crystal & space group & functional & result \\
\hline
Ca2PtGe3 & Fmmm & DFT (r2SCAN) & principal EFG component V_zz at the Pt site 31.6 ×10²¹ V/m²; EFG asymmetry (Pt) 0.02 \\
BiLa5 & Cmmm & DFT (r2SCAN) & principal EFG component V_zz at the Bi site 12.2 ×10²¹ V/m²; EFG asymmetry (Bi) 0.21; Bi quadrupolar coupling constant C_Q (absolute value) 124 MHz; highest-frequency Bi NQR line 20.6 MHz \\
PtRh4Co & P4/mmm & DFT (r2SCAN) & principal EFG component V_zz at the Pt site 2.41 ×10²¹ V/m²; EFG asymmetry (Pt) 0.00 \\
La8IrCu2 & C2/m & DFT (r2SCAN) & principal EFG component V_zz at the Ir site -9.85 ×10²¹ V/m²; EFG asymmetry (Ir) 0.56; Ir quadrupolar coupling constant C_Q (absolute value) 194 MHz; highest-frequency Ir NQR line 102 MHz \\
PtRhRe6 & P-6m2 & DFT (r2SCAN) & principal EFG component V_zz at the Pt site -5.12 ×10²¹ V/m²; EFG asymmetry (Pt) 0.00 \\
BaNiPtGe2 & I-4m2 & DFT (r2SCAN) & principal EFG component V_zz at the Pt site 9.37 ×10²¹ V/m²; EFG asymmetry (Pt) 0.00 \\
TiPdPtZn & I-4m2 & DFT (r2SCAN) & principal EFG component V_zz at the Pd site -1.40 ×10²¹ V/m² \\
Au2Sr4O & I4/mmm & DFT (r2SCAN) & principal EFG component V_zz at the Au site 12.7 ×10²¹ V/m²; EFG asymmetry (Au) 0.00; Au quadrupolar coupling constant C_Q (absolute value) 168 MHz; highest-frequency Au NQR line 83.9 MHz \\